First-principles data

formula, symmetry, functional, calculated absorption onset energy minus bandgap [eV], direct-transition absorption onset at α = 10 × 10⁴ cm⁻¹ [eV], optical absorption coefficient for vertical transitions at a wavelength of 589 nm [per μm], ideal solar cell efficiency for a 0.5 μm thick absorber with direct absorption only [%]
InBa₅Te₆, C2/m, r²SCAN+rVV10 shifted to the HSE06 gap, 0.06, 0.54, 4.8, 8.6
Mg2TeSe, P3m1, r²SCAN+rVV10 shifted to the HSE06 gap, 0.48, 4.43, 0.00, 4.6
InCaP, Pnma, r²SCAN+rVV10 shifted to the HSE06 gap, 0.11, 1.65, 38, 10.6
ZrCl₃, C2/m, r²SCAN+rVV10 shifted to the HSE06 gap, 0.19, 3.36, 3.3, 20.5